With rev-vdW-DF2, we obtain for CH2C(O)CHN(CH2)CH2O(ads) on Cu(111) a shortest adsorbate-to-substrate C–Cu bond distance of 2.08 Å, a shortest adsorbate-to-substrate O–Cu bond distance of 2.02 Å, a maximum C–C bond distance in the adsorbate of 1.46 Å, a maximum C-O bond length within the adsorbate of 1.40 Å and a maximum C-N bond length within the adsorbate of 1.48 Å.